Task: estimate the PET-OMat-S (machine-learned potential) result for CsRbCdPb (space group Ama2).
Answer: formation enthalpy -0.2 eV/atom